First-principles data

Formula	Symmetry	Case	Method	Result	experiment
Pb$_2$BF$_7$	P-1	-	r2SCAN+rVV10	computed band gap 5.47 eV	-
Zr$_{12}$Hf$_8$O$_{37}$S	P1	-	r2SCANh	volume 12.0 Å³/atom	-
Ni$_5$NbLi$_2$Sb$_2$	I4/mmm	-	r2SCAN	volume 14.9 Å³/atom	-
ScZrC	P4/nmm	-	r2SCAN	density 4.81 g/cm³; energy above competing phases 39 meV/atom; cohesive energy 6.43 eV/atom; states at Fermi level 0.41 per eV per atom	-
NiCu2N	P4/mmm	double counting: fixed, kelvin: 600	r2SCAN+DMFT at 600 K with a fixed double counting, paramagnetic	paramagnet's gap by DMFT 0.0 eV	-
Cs2GeSe3	C2/m	-	r2SCAN+rVV10	density 4.31 g/cm³; energy above competing phases -33 meV/atom; cohesive energy 3.36 eV/atom	Cs2GeSe3 (monoclinic): density = 4.248 g/cm³ (X-ray density)
ScZrTe2	P-3m1	-	r2SCAN	volume 24.8 Å³/atom	-
Ta$_5$S$_2$	I4/mmm	-	r2SCAN	mean surface energy of the equilibrium shape 0.34 J/m²; share of the equilibrium shape on its main form of face 87 %; flatness of the equilibrium shape 13.59; elongation of the equilibrium shape 1; sphericity of the equilibrium shape 0.38	-